Computed values

| crystal | space group | case | functional | remark | result |
|---|---|---|---|---|---|
| Ge(100)-(2×1), OH + H on every dimer, non-alternating (all OH on the same side of the dimer row) | - | reaction O-H* + HfCl4 → O-HfCl3* + HCl (first ligand exchange), 1.28 nm² slab cell | rev-vdW-DF2//r2SCAN+rVV10 | not checked against measurements | reactant adsorption energy (negative if bound) -1.42 eV; reaction energy from separated reactants to separated products -0.58 eV; reaction energy excluding product desorption (separated reactants to adsorbed products) -0.69 eV; desorption energy of the gaseous product 0.11 eV |
| wurtzite GaN with Ca on 8.33% of the cation sites and Hf on 8.33% of the cation sites | - | (0001) film at +2% biaxial strain, one quasi-random Ga40Ca4Hf4N48 cell, single domain | r2SCAN+rVV10 | not checked against measurements | elastic tensor component C11 274 GPa; elastic tensor component C12 112 GPa; elastic tensor component C13 101 GPa; elastic tensor component C33 265 GPa; elastic tensor component C44 86 GPa |
| low-density non-crystalline InGaZnO4 (mass density 5.53 g/cm³) | - | Zn atom (neighbours O at 1.93, 1.95 and 1.98 Å; H at 1.70 Å; nearest metal Ga at 3.07 Å; 1.7 Å from the defect) at an O vacancy holding two H (charge 0; as two H on metals; the missing O was bonded to 2 In and 1 Zn; nearest metals In at 2.0 Å, Zn at 2.1 Å, In at 2.1 Å, Zn at 3.6 Å and Zn at 3.6 Å) | r²SCAN | such values missed their lab check; a learned potential made the glass | ⁶⁷Zn quadrupolar coupling constant C_Q -6.4 MHz; quadrupolar asymmetry 0.89 |
| orthorhombic zirconium oxide ZrO2 | Pca21 | potassium in an interstitial position | HSE | a lower state may be missing; the carriers may be the host's own; the host's gap may be too narrow; this method missed its lab check | trap level E_t − E_v (+/0) 4.50 eV; trap depth E_c − E_t (+/0) 1.03 eV |
| alpha-Al2O3 | R-3c | Br on O's site, net spin 1 μB at charge +4 and 2 μB at charge +3, in a metastable form at charge +3 | DD-r2SCAN + one-dimensional multiphonon theory with HSE06 coupling | it has rearranged away from the named sites; one charge is never the lowest (negative U); the spin is unsure; an unsure charge correction; the repulsion is overstated; such values missed their lab check badly, and real capture can be far faster | direct MPE hole capture cross section at 300 K (initial charge +3) 8e-23 cm² |
| orthorhombic K-Au-Sn compound KAu3Sn3 | Pmmn | relaxed using the r2SCAN functional, a the shortest axis and c the longest | GGA-PBEsol | - | areal ballistic conductance for transport normal to the (111) plane 0.375 ×10¹⁵ S/m² |
| InP(110) (initially clean) + 4.1 HCl(ads) per nm² | - | lateral cell area of 1.47 nm² | HSE06//r2SCAN+rVV10 | r2SCAN+rVV10 missed its lab check on level shifts | vacuum level offset between the modified and unmodified surfaces (modified minus unmodified), referenced to the bulk-like region of the slab 1.26 eV |
| bare W(110) surface | - | tetrakis(ethylmethylamido)hafnium adsorbed on a full inhibitor layer of acetylacetone (enol) (bound by Hacac → C5H7O2* + ½ H2; 2.7 per nm²), less one molecule per cell,, lateral cell area: 1.48 nm² | r2SCAN+rVV10 | - | minimum interatomic distance between H of the adsorbed molecule and W of the substrate surface 2.36 Å; elevation of the precursor's Hf above the highest non-hydrogen atom of the undisturbed layer 2.9 Å; Bader net charge of the adsorbate -0.01 e |
| Hacac adsorbed on Al/Sc-terminated Al3Sc(111) | - | Hacac: acetylacetone (enol) | r2SCAN+rVV10//rev-vdW-DF2 | the same calculation in rev-vdW-DF2 missed its lab check on binding energies | Gibbs free energy change on adsorption (harmonic) at 200 °C and 10 Pa -0.36 eV; Gibbs free energy change on adsorption (harmonic) at 300 °C and 10 Pa -0.08 eV; Gibbs free energy change on adsorption (harmonic) at 400 °C and 10 Pa 0.21 eV |
| gas-phase reaction Zn(OiPr)2 + H2O → Zn(OH)(OiPr) + iPrOH | - | - | ωB97M(2)//PBE0-D3(BJ) | not checked against measurements | reaction enthalpy at 298 K 2.3 kJ/mol |
| (2×1) phase of H-covered Ge(001) | - | neutral Ga atom on Ge's site, 1.28 nm² slab cell | rev-vdW-DF2//r2SCAN+rVV10 | r2SCAN+rVV10 missed its lab check | layer-9-to-top-layer segregation energy, negative values favour segregation 0.17 eV; segregation energy from the ninth to the second atomic layer, negative if favourable 0.13 eV; segregation energy to the 3rd atomic layer from the 9th, between the dimer rows (negative = energetically favored) -0.10 eV; E(layer 3, under a dimer row) − E(layer 9) 0.27 eV; E_seg(9→4), inter-row site, negative = favourable -0.02 eV; E(layer 4, under a dimer row) − E(layer 9) 0.17 eV |
| an isolated pair of neutral F and Hg atoms | - | lowest electronic state found, relative to the separate atoms | scalar-relativistic PBE0 | not checked against measurements | pair potential V(r) at r = 0.6 Å 609.8 eV; pair potential V(r) at r = 0.7 Å 353.4 eV; pair potential V(r) at r = 0.8 Å 212.8 eV; pair potential V(r) at r = 0.9 Å 130.9 eV; pair potential V(r) at r = 1 Å 81.23 eV; pair potential V(r) at r = 1.1 Å 50.17 eV |
| single Ir adatom on a pseudomorphic Cu bilayer on Ir(111) | - | - | r2SCAN+rVV10 | the adatom is metastable, as it's lower once it enters or rearranges the surface; it's partly embedded in the top layer; the program warned about an electronic state; the added element's arrangement is assumed | closest Cu separation at the energetically most favourable adsorption site 2.32 Å; z_ad − z_top(clean) at the lowest-energy site 0.72 Å; Bader charge at the most stable site -0.55 e; adatom local spin magnetic moment, magnitude, by Hirshfeld analysis at the energetically most favourable site 0.00 Bohr magnetons |
| cubic Ca-Tl compound CaTl3 | Pm-3m | crystal structure from r2SCAN | GGA-PBEsol | - | product of bulk resistivity and electron mean free path, ρ₀λ, for constant mean free path 9.77 ×10⁻¹⁶ Ω m² |
| amorphous SiO2 surface bearing 4.1 OH groups per nm² | - | tetrakis(dimethylamido)hafnium adsorbed on a full inhibitor layer of dichlorodimethylsilane (bound by SiMe2Cl2 + H* → SiC2H6Cl* + HCl; 2.8 per nm²), lateral cell area: 1.45 nm² | transition-state theory on ωB97M-V//r2SCAN+rVV10 | not checked against measurements; one patch of a glass that a learned potential made; the slab has a lower form; with estimated vibrations | log10[k_des,mol (s⁻¹)] at 150 °C 11.4; log10[k_des,mol (s⁻¹)] at 250 °C 12.9 |
| an isolated pair of neutral Na and Co atoms | - | lowest electronic state found, head-on collision, by centre-of-mass energy | scalar-relativistic ωB97M-V | not checked against measurements | closest-approach distance at 1 eV 1.821 Å; closest-approach distance at 3 eV 1.622 Å; closest-approach distance at 10 eV 1.350 Å; closest-approach distance at 30 eV 1.102 Å; closest-approach distance at 100 eV 0.850 Å; closest-approach distance at 300 eV 0.618 Å |
| bare TiN(100) | - | reaction MoCl5 → MoCl4* + Cl* at a full inhibitor layer of trimethoxy(phenyl)silane (bound by SiPh(OMe)3 → SiC8H11O2* + CH3O*; 1.1 per nm²), 1.78 nm² cell, gas at 10 Pa | transition-state theory on rev-vdW-DF2//r2SCAN+rVV10 | not checked against measurements; its electronic state is in doubt; with estimated vibrations | Arrhenius activation energy E_a with the adsorbed state as initial state, T = 400 °C 0.99 eV; log10 of the forward rate constant from the adsorbed state (s⁻¹) at 400 °C 5.8; log10 of the reverse rate constant in s⁻¹ at 400 °C 8.3; log10(forward TOF / s⁻¹) at 400 °C, without the back reaction 4.1 |
| dication [AuBr(H2O)3]²⁺ in water | - | four-coordinate square planar, total spin 0 | ωB97M-V/SMD//B3LYP-D4 with 12 explicit outer waters | - | summed IAO partial charge of the outer waters 0.82 e |
| CHNH* → CH* + NH* on Si/Ti-terminated Ti5Si3(0001) | - | - | rev-vdW-DF2 | not checked against measurements; the program warned about an electronic state | reaction energy with each species adsorbed separately -1.12 eV |
| dissociation of adsorbed CH2CH into adsorbed CH2C and H on Ru(0001) | - | - | harmonic transition-state theory on RPBE//rev-vdW-DF2 | - | base-10 logarithm of the forward reaction rate constant in s⁻¹ at 200 °C 12.7; base-10 logarithm of the forward reaction rate constant in s⁻¹ at 300 °C 12.8; base-10 logarithm of the forward reaction rate constant in s⁻¹ at 400 °C 12.8; 300 °C reverse rate constant per site at unit coverages, log10(k/s⁻¹) 7.8 |
| atomic O adsorbed on clean Cu(111) | - | surface coverage 1.14 /nm² | RPA@PBEsol//r2SCAN+rVV10 | - | adsorbate binding energy E_b (more negative = stronger binding) -4.09 eV |
| clean Si(001)-2×1 whose outermost atomic layer is Ge | - | reaction Ga (adatom) + Ge (top layer) → Ga (top layer) + Ge (adatom) (incorporation of an adatom), 2.36 nm² slab cell | RPBE//r2SCAN+rVV10 | not checked against measurements | incorporation energy E_inc, negative for favourable incorporation 0.11 eV |
| decomposition of SiHF3* into SiHF2* and F* over Si/Ti-terminated TiSi2(131) in the C54 phase (lattice constants ordered a < b < c) | - | - | optB88-vdW//rev-vdW-DF2 | not checked against measurements | reaction energy with each species adsorbed separately -0.72 eV |
| Si(111):H (1 H per top Si) | - | etch step (*Si)Si(OH)3 + HF(g) → *SiH + SiF(OH)3(g) (HF breaking the last Si-Si back bond), periodic slab with a lateral area of 1.15 nm² | HSE06-D3(BJ)//r2SCAN+rVV10 | its k-points omit Γ, so the gap may be too wide | calculated gap between the highest occupied and lowest unoccupied levels of the thin slab before reaction, including surface states 1.85 eV; E_HOMO − E_vac of the slab before reaction -5.28 eV; lowest unoccupied level of the slab relative to the vacuum level before reaction -3.43 eV; calculated HOMO–LUMO gap of the thin slab at the transition state, including surface states 1.86 eV; calculated post-step slab gap (thin slab, incl. surface states, free of gaseous products) 1.85 eV; highest occupied eigenvalue of the reacted slab, referenced to the vacuum level, with no gas-phase products present -5.27 eV |
| baddeleyite-type HfO2 | - | oxygen vacancy defect neighboring a zirconium atom occupying a hafnium lattice site, charge +2, on the O site with 3 Hf at 2.04 to 2.14 Å, atom: Hf with 6 O at 2.02 to 2.15 Å, 2.3 Å from the defect | r²SCAN | - | net Bader charge on Hf in the ground state 2.61 e; Bader charge difference Δq of Hf (defective minus pristine crystal) -0.04 e |
| amorphous InZnO_x (In/Zn = 1/3) | - | O atom (neighbours Zn at 1.95 Å (which has 4 O), Zn at 2.13 Å (4 O), In at 2.18 Å (5 O), In at 2.30 Å (6 O); 2.21 Å from the defect) at an O vacancy (charge +2; the missing O was bonded to 1 In and 4 Zn; nearest metals Zn at 2.0 Å, Zn at 2.0 Å, In at 2.3 Å, Zn at 2.8 Å and Zn at 2.9 Å) | HSE06 ΔSCF on r2SCAN geometries | not checked against measurements; a learned potential made the glass; without the cell's charged background, about 0.2 eV higher per unit of positive charge | O 1s BE shift vs. mean O BE of the defect-free film 0.25 eV |
| zinc-blende GaAs | F-43m | O migration by the interstitial mechanism, path: the lowest for long-range travel, charge 0 | HSE | the same calculation in r2SCAN missed its lab check | ΔP_min, lowest principal value of the transition-state elastic dipole tensor less the orientational average of the ground-state one (P > 0 for expansion) -2.9 eV; intermediate principal value of the saddle-point elastic dipole tensor relative to the orientation-averaged ground state (positive = expansive) 0.9 eV; max. principal value of the migration dipole tensor, transition state minus orientational average of the ground state (> 0 for expansion) 1.9 eV |
| Co(0001) with 4.8 Cl per nm² on its terrace | - | etch step *CoCl2 + *Cl → CoCl3(g) (the Co is an adatom, and takes Cl from the terrace), 0.84 nm² cell | RPBE//r2SCAN+rVV10 | not checked against measurements; the open-shell product is less sure | net reaction energy after product desorption 1.96 eV; product desorption energy 1.86 eV |
| cleavage of fluorine from surface-bound SiClF3, with SiClF2 and F both staying adsorbed, on tetragonal WSi2(112) terminated by silicon | - | - | harmonic transition-state theory on r2SCAN+rVV10//rev-vdW-DF2 | the same calculation in rev-vdW-DF2 missed its lab check on barriers | base-10 logarithm of the forward reaction rate constant in s⁻¹ at 200 °C 2.9; base-10 logarithm of the forward reaction rate constant in s⁻¹ at 300 °C 4.5; base-10 logarithm of the forward reaction rate constant in s⁻¹ at 400 °C 5.5; 300 °C reverse rate constant per site at unit coverages, log10(k/s⁻¹) -5.7; reactive sticking coefficient at 300 °C (log10) -8.8 |
| amorphous InZnO_x (In/Zn = 5/1) | - | O atom (neighbours Zn at 1.90 Å (which has 4 O), Zn at 2.03 Å (4 O), Zn at 2.05 Å (4 O), In at 2.23 Å (6 O); 2.38 Å from the defect) at interstitial H (charge 0; as H on metal; nearest metals Zn at 1.9 Å, Zn at 2.8 Å, Zn at 3.0 Å, In at 3.0 Å and In at 3.1 Å) | r²SCAN | a learned potential made the glass; this form is never the stable one in HSE06 | s-orbital spin population in the atom's PAW sphere 0.005 electrons; p spin population ρ_p inside the atom's PAW sphere 0.081 electrons |
| fluorinated β-Ga2O3(010), with 11.6 F per nm² | - | reaction Ga* + F* + Zn(C2H5)2(g) → Ga(C2H5)* + ZnF(C2H5)(g) at a top Ga atom (originally bonded to 3 F and 2 O), 1.37 nm² cell | r2SCAN+rVV10 | not checked against measurements; the surface is metastable, as it has a lower form | ligand uptake energy (negative = exothermic) -0.28 eV |
| the gas-phase silylation MoOF4 + SiH4 → MoO(SiH3)F3 + HF | - | - | ωB97M-V//ωB97X-D3(BJ) (ωB97X-V for some structures) | - | κ_Eck at 100 °C for the highest-lying TS 3.1; κ_Eck at 200 °C for the highest-lying TS 1.9; κ_Eck at 300 °C for the highest-lying TS 1.5; κ_Eck at 400 °C for the highest-lying TS 1.4 |